DFT results

[MN15-L] rhombohedral Ti2V2C3 (R3m), -1% biaxial strain in the (0001) plane: density of states within about 0.2 eV of the Fermi energy = 0.397 states/eV per atom
[optB88-vdW] orthorhombic TaTiMo5Pd (Immm): density of states within about 0.2 eV of the Fermi energy = 0.988 states/eV per atom
[LDA] orthorhombic La4ZnPdN4 (Cmmm): density of states within about 0.2 eV of the Fermi energy = 0.413 states/eV per atom
[AM05] CrB-type molybdenum monoboride, -1.6% uniaxial strain along [010] (remark: doubtful: the k-mesh, or the interpolation on it, may be too coarse): density of states within about 0.2 eV of the Fermi energy = 0.446 states/eV per atom, mean Fermi velocity ⟨vF⟩ = 5.734 10⁵ m/s
[r²SCAN+D3(BJ)] orthorhombic ordered Ta3Te1.5S0.5 (Amm2), at 4 GPa (remark: doubtful): density of states within about 0.2 eV of the Fermi energy = 0.592 states/eV per atom
[vdW-DF2] tetragonal Zr2RuGe2 (P4/mbm): density of states within about 0.2 eV of the Fermi energy = 0.332 states/eV per atom
[r²SCAN] rhombohedral MgIrZn2O6 (R3), at 15 GPa: density of states within about 0.2 eV of the Fermi energy = 0.586 states/eV per atom
[r²SCAN] monoclinic BaPd2As2 (C2/m), at 3 GPa (remark: doubtful): density of states within about 0.2 eV of the Fermi energy = 0.417 states/eV per atom
[HSE] monoclinic Fe2Co3Mn4 (C2/m), on the lattice of Fe2Co3Pt4: density of states within about 0.2 eV of the Fermi energy = 0.288 states/eV per atom, spin polarisation in the vicinity of the Fermi level = -21.32 %, maximum local spin moment = 3.983 μ_B
[LDA] tetragonal YLuBi (P4/nmm): density of states within about 0.2 eV of the Fermi energy = 0.805 states/eV per atom
[HSE] tetragonal HfPd8 (I4/mmm), +3% uniaxial strain along [001], other dimensions held: density of states within about 0.2 eV of the Fermi energy = 0.628 states/eV per atom, energy difference ΔE with respect to the unstrained lattice = 7.716 meV/atom, σ_uniaxial (tensile > 0) = 5.291 GPa
[r²SCAN] tetragonal Fe4Co2PdNi (P4mm): density of states within about 0.2 eV of the Fermi energy = 0.614 states/eV per atom, spin polarisation in the vicinity of the Fermi level = -60.27 %, maximum local spin moment = 3.116 μ_B
[GGA-PBEsol] monoclinic Ag3Cl5 (C2/m), +2% uniaxial strain along [010]: density of states within about 0.2 eV of the Fermi energy = 0.280 states/eV per atom, energy difference ΔE with respect to the unstrained lattice = 0.427 meV/atom, σ_uniaxial (tensile > 0) = 0.410 GPa
[GGA-PBEsol] tetragonal WCo2Ni (P4/mmm) (remark: doubtful: the average over energy may be far from the value at the Fermi level itself, and can even change the other way): density of states within about 0.2 eV of the Fermi energy = 0.517 states/eV per atom
[rev-vdW-DF2] hexagonal magnesium silicon nitride (P-6m2): density of states within about 0.2 eV of the Fermi energy = 0.669 states/eV per atom, mean Fermi velocity ⟨vF⟩ = 1.957 10⁵ m/s
[r²SCAN+rVV10] simple cubic bismuth: density of states within about 0.2 eV of the Fermi energy = 0.511 states/eV per atom, mean Fermi velocity ⟨vF⟩ = 18.07 10⁵ m/s
[r²SCAN+D3(BJ)-ATM] trigonal Ca2YS3 (P-3m1): density of states within about 0.2 eV of the Fermi energy = 0.216 states/eV per atom
[GGA-PBEsol] tetragonal La2BiAs (P4/mmm): density of states within about 0.2 eV of the Fermi energy = 0.118 states/eV per atom
[AM05+SOC] cubic CuSi2 (Fm-3m): density of states within about 0.2 eV of the Fermi energy = 0.370 states/eV per atom
[LDA] orthorhombic VFeCoNi (Pmmm), on the lattice of VFeCoAg (remark: doubtful): density of states within about 0.2 eV of the Fermi energy = 0.675 states/eV per atom, mean Fermi velocity ⟨vF⟩ = 2.543 10⁵ m/s, spin polarisation in the vicinity of the Fermi level = -79.96 %, maximum local spin moment = 1.924 μ_B
[LDA] cubic Mn2CoIn (F-43m) (remark: doubtful): density of states within about 0.2 eV of the Fermi energy = 0.498 states/eV per atom, mean Fermi velocity ⟨vF⟩ = 1.670 10⁵ m/s, spin polarisation in the vicinity of the Fermi level = 38.36 %, maximum local spin moment = 2.827 μ_B
[rMS-RPBEl] tetragonal LaNiBi2 (P4/nmm): density of states within about 0.2 eV of the Fermi energy = 0.659 states/eV per atom
[MN12-SX] cubic perovskite barium bismuthate, at 16 GPa: density of states within about 0.2 eV of the Fermi energy = 0.111 states/eV per atom
[r²SCAN] GeSiC (P-3m1), -3.6% biaxial strain in the (0001) plane: density of states within about 0.2 eV of the Fermi energy = 0.155 states/eV per atom
[WC] monoclinic MgZn2 (C2/c): density of states within about 0.2 eV of the Fermi energy = 0.237 states/eV per atom
[GGA-PBEsol] monoclinic ordered Sr0.5Ca0.5N2 (C2), at 6 GPa: density of states within about 0.2 eV of the Fermi energy = 0.396 states/eV per atom
[GGA-PBEsol] orthorhombic La2Li2HfZrPt4 (C222): density of states within about 0.2 eV of the Fermi energy = 0.664 states/eV per atom, VRH shear modulus G = 19.52 GPa, E_VRH = 55.15 GPa, VRH Poisson's ratio = 0.412, vL (polycrystal) = 3.464 km/s, transverse sound velocity vt of the polycrystalline aggregate = 1.337 km/s
[r²SCAN] Ti3Nb2C4 (C2/m), -1.2% biaxial strain in the (010) plane: density of states within about 0.2 eV of the Fermi energy = 0.334 states/eV per atom, energy difference ΔE with respect to the unstrained lattice = 5.765 meV/atom, average in-plane stress (σxx + σyy)/2 (tensile > 0) = -6.541 GPa
[LDA] tetragonal Cu2NiSn (P4/mmm), -4.5% uniaxial strain along [110]: density of states within about 0.2 eV of the Fermi energy = 0.409 states/eV per atom, mean Fermi velocity ⟨vF⟩ = 7.449 10⁵ m/s
[HSE] monoclinic V8CrTa (C2/m): density of states within about 0.2 eV of the Fermi energy = 0.903 states/eV per atom
[rMS-RPBEl] cubic BaNbO3, +2% biaxial strain in the (110) plane: density of states within about 0.2 eV of the Fermi energy = 0.266 states/eV per atom, energy difference ΔE with respect to the unstrained lattice = 9.354 meV/atom, average in-plane stress (σxx + σyy)/2 (tensile > 0) = 5.575 GPa
[HISS] Sc4As3S (Cmmm), on the lattice of Sc4P3S: density of states within about 0.2 eV of the Fermi energy = 0.165 states/eV per atom